Calculated properties

transition state of the gas-phase ligand metathesis of MoH$_3$Cl with SiH$_4$ yielding MoH$_4$ and SiH$_3$Cl, via the spin-triplet route / ωB97X-D3(BJ) / net spin population on the first reactant's atoms: 1.89